First-principles data

GGA-PBEsol predicts that TaRuPd4 [F-43m] (remark: without LO-TO splitting) has a top zone-centre optical mode of 390 cm^-1.
GGA-PBEsol gives Al2CCr5N2 [R-3m] (remark: not the ground state) a net magnetization of 0.5 μ_B/atom.
PET-OMat-S (machine-learned potential) gives Ba2O5Sc2 [Pbam] (8 GPa) an average volume per atom of 15 Å3/atom.
HSE predicts that Y5As [R-3m] has a computed band-gap energy of 0.0 eV.
HSE gives BPt6Zr2 [Fm-3m] an average DOS within approximately ±0.2 eV of the Fermi level of 0.678 states/eV per atom.
MGGAC gives C10H8N2S2 [P21/c] (remark: doubtful) an electron effective mass m* of 1.92 m₀.
MACE-MPA-0 (machine-learned potential) predicts that Hf2InTe4 [P2/m] has a bulk modulus of 24 GPa.
GGA-PBEsol predicts that CuLi14MnO9 [P3] has an average volume per atom of 9 Å3/atom.